DFT results

## α-cristobalite SiO2(101) with 4.9 single silanols per nm², reaction O-AlMe(OiPr)* + H2O2 → O-Al(OMe)(OiPr)* + H2O (oxidant's insertion; following O-H* + AlMe2(OiPr) → O-AlMe(OiPr)* + CH4; the grafted Al is bonded to one O and one OH of the surface), 1.63 nm² cell
rev-vdW-DF2//r²SCAN+rVV10 results
remark: not checked against measurements
pre-reaction adsorption energy (negative = energetically favorable): -0.81 eV
reaction energy with reactants and products at infinite separation: -3.59 eV
E_rxn at the preferred site among those considered (non-interacting reactants to non-interacting products): -3.67 eV
energy of reaction with all products still adsorbed, relative to the isolated reactants: -4.05 eV
ΔE_des (gaseous product): 0.46 eV

## Si(111), with one H on each top Si atom, etch step (*Si)SiI3 + HI(g) → *SiH + SiI4(g) (HI breaking the last Si-Si back bond; once the site has reacted with 2 HI), 1.15 nm² cell
rev-vdW-DF2//r²SCAN+rVV10 results
remark: not checked against measurements
energy of adsorption before reaction (negative = favourable): -0.28 eV
rxn energy (sep. reactants → sep. products, best site found): -1.01 eV

## Ge(111) with one F bonded to every outermost Ge atom, etch step (*Ge)3GeF + H2O(g) → (*Ge)2GeF(OH) + *GeH (H2O breaking the Ge-Ge back bond), 1.25 nm² supercell
HSE06-D3(BJ)//r²SCAN+rVV10 results
remark: not checked against measurements
adsorption energy of the reactant in the initial state, negative when bound: -0.45 eV
product energy with respect to the separated reactants: 0.67 eV

## (0001) surface of β-Si3N4 covered with NH2 (6.0 nm⁻²) and NH (6.0 nm⁻²), reaction N-H* + GeMe4 → N-GeMe3* + CH4 (first ligand exchange), cell area 1.50 nm²
RPBE//r²SCAN+rVV10 results
remark: not checked against measurements
pre-reaction adsorption energy (negative = energetically favorable): 0.27 eV
reaction energy with reactants and products at infinite separation: 0.08 eV
energy of reaction with all products still adsorbed, relative to the isolated reactants: 0.21 eV
ΔE_des (gaseous product): -0.13 eV